Simulation summary

formula  system  method  change in average ²⁹Si NMR shielding with cell volume [ppm per %]  largest silicon-29 shielding tensor span (σ_33 − σ_11) [ppm]
delta′-strontium metasilicate  element: Si  r²SCAN-L  0.07  121